With r2SCAN+rVV10, we obtain for a Si atom (in C3H9Si; bonded to 3 C, and to O of the surface) of the adsorbed product of the step SiMe3(NMe2) → SiMe3* + NMe2* on beta-Ga2O3 (010) (clean surface) (coverage 0.73 per nm²) (remark: the surface is metastable, as it has a lower form; the product may have lower forms) a d_Si-C of 1.87 angstrom, a Si–O bond length to the surface of 1.69 angstrom and a height relative to the topmost heavy atom of the surface before adsorption of 1.8 angstrom.